Calculated properties

The recoil ejection of GeF from the surface of surface formed when 1.6 F atoms per nm² are added to clean Ge(100) with p(2×2) dimer buckling (kick along the outward normal to the group GeF as a whole, which has 3 Ge-Ge bonds to the surface and whose Ge lies 1.68 Å below the highest atom, 1.28 nm² cell at 0 K) was studied in r²SCAN, where its mean length of its Ge-Ge bonds to the surface (before the kick) equals 2.48 Å, its Ge-F bond length within the group (before the kick) equals 1.77 Å and its total Bader charge of the group (before the kick) equals -0.05 e.